Computed values

Task: estimate the r2SCAN result for Ba2PtAu3Ga4 (P-4m2).
Answer: unscreened plasma energy of free electrons 4.49 eV, least unscreened plasma energy over polarisations 3.20 eV, lowest plasmon 11.02 eV, plasmonic quality −ε1/ε2 at 633 nm 0.67, sunlight absorbed by an opaque piece 34 % and daylight through a 10 nm film 29 %

Q: What does r2SCAN give for tetragonal Y2Cu4Ge3Si (P-4m2)?
A: The unscreened plasma energy of free electrons is 4.74 eV, the least unscreened plasma energy over polarisations is 4.36 eV, the lowest plasmon is 15.82 eV, the sunlight absorbed by an opaque piece is 41 %, the daylight through a 10 nm film is 24 % and the width of hyperbolic range is 0.00 eV.

Task: estimate the r2SCAN+rVV10 result for rhombohedral Y8GaP3Te4 (R-3m).
Answer: unscreened plasma energy of free electrons 3.05 eV, least unscreened plasma energy over polarisations 2.49 eV, lowest plasmon 15.93 eV, sunlight absorbed by an opaque piece 65 %, daylight through a 10 nm film 57 % and width of hyperbolic range 0.00 eV

Q: What does r2SCAN give for tetragonal YHf4Ru5 (P4/mmm)?
A: The unscreened plasma energy of free electrons is 4.35 eV, the least unscreened plasma energy over polarisations is 3.90 eV, the lowest plasmon is 12.45 eV, the sunlight absorbed by an opaque piece is 47 %, the daylight through a 10 nm film is 24 % and the width of hyperbolic range is 0.00 eV.

Task: estimate the r2SCAN result for tetragonal MgAu2Sb (P4/mmm).
Answer: unscreened plasma energy of free electrons 5.80 eV, least unscreened plasma energy over polarisations 3.55 eV, lowest plasmon 10.37 eV, sunlight absorbed by an opaque piece 37 %, daylight through a 10 nm film 14 % and width of hyperbolic range 0.05 eV

Task: estimate the r2SCAN result for Ba2Pd4GaSn3 (P-4m2).
Answer: unscreened plasma energy of free electrons 4.21 eV, least unscreened plasma energy over polarisations 3.26 eV, lowest plasmon 11.33 eV, plasmonic quality −ε1/ε2 at 633 nm 1.0, sunlight absorbed by an opaque piece 35 % and daylight through a 10 nm film 45 %

Q: What does r2SCAN give for cubic Ca4MgB3N6 (Im-3m)?
A: The unscreened plasma energy of free electrons is 1.73 eV, the lowest plasmon is 1.32 eV, the width of clear window above plasmon is 0.00 eV, the sunlight absorbed by an opaque piece is 78 %, the daylight through a 10 nm film is 95 % and the mean interband ε2 from 800 to 2500 nm is 4.6.

Q: What does r2SCAN+rVV10 give for orthorhombic Y4Bi3As (Cmmm)?
A: The unscreened plasma energy of free electrons is 2.03 eV, the least unscreened plasma energy over polarisations is 1.92 eV, the lowest plasmon is 15.19 eV, the sunlight absorbed by an opaque piece is 60 %, the daylight through a 10 nm film is 37 % and the width of hyperbolic range is 0.00 eV.